With GGA-PBEsol, we obtain for a sheet of CdPb5O6 (-0.5% uniaxial strain in its plane, at right angles to a shortest lattice vector) an IP of 4.59 eV.
With MACE-MPA-0 (machine-learned potential), we obtain for Sn2CdZnO6 in #146 a bulk modulus K of 129 GPa.